SrAsH in R3m; HSE06 hybrid DFT; calculated smallest direct gap 2.448 eV; hole mass (harmonic mean over directions) 0.273 m_e; median energy of the optical transitions 5.311 eV